Simulation summary

Calculations on Mg4Zn3O7 (space group I4/mmm, No. 139) with DFT-r2SCAN yield a magnetic moment per atom of 0.00 Bohr magnetons per atom.
Calculations on Sr32Mg16AlP31 (space group Cm) with LAK (remark: the magnetic order is undecided) yield a magnetic moment per atom of 0.03 Bohr magnetons per atom.
With DFT-r2SCAN, we obtain for BiIrS (space group P2_13, No. 198) a magnetic moment per atom of 0.00 Bohr magnetons per atom.
With DFT-r2SCAN, we obtain for Ba2RhTaO6 (space group Fm-3m) a magnetic moment per atom of 0.00 Bohr magnetons per atom.